We ran ωB97M-V//r2SCAN+rVV10 on thiophene adsorbed on amorphous SiO2 with 4.1 Si-CH3 per nm² (coverage 0.69 per nm², intact) (remark: not checked against measurements; one small patch, and a learned potential made the glass) and found that its adsorption energy E$_{ads}$ (negative = exothermic) is -0.66 eV. When thiophene adsorbed on bare Si(100), with buckled dimers (p(2×2)) (coverage 0.85 per nm², intact) is calculated with RPBE-D3//r2SCAN+rVV10 (remark: the same calculation in r2SCAN+rVV10 missed its lab check), the adsorption energy E$_{ads}$ (negative = exothermic) is -1.65 eV.